First-principles data

Within rev-vdW-DF2, interstitial N in the Mo(110) subsurface (most favorable subsurface site in the 2.15–4.3 Å depth range for the most weakly adsorbed atom at a coverage of 5.3 N atoms per nm² (3 per supercell), the rest left on the surface) is found to have a Δr_max of the host atoms (due to all N in the cell) of 0.68 Å and a host-lattice strain energy per cell due to all N atoms of 2.50 eV.